Simulation summary

PBEsol on r2SCAN+rVV10 geometries gives a BaZrO$_3$-based perovskite alloy with 1 La on the Ba sublattice and 1 N on the O sublattice per 8 formula units (lowest arrangement found, stress-free, space group C2, pseudocubic axes a ≤ b ≤ c) (remark: not checked against measurements) a mean Z*$_{aa}$(N) of -2.78 e, an avg. N Born effective charge (BEC, bb component) of -2.78 e and a site-averaged BEC of N along c of -5.48 e.